Q: What does strained cells' stresses (r2SCAN+rVV10) give for monoclinic BrCdS<sub>2</sub>Sb (C2/m)?
A: The longitudinal modulus, as AMSET was given it is 69 GPa.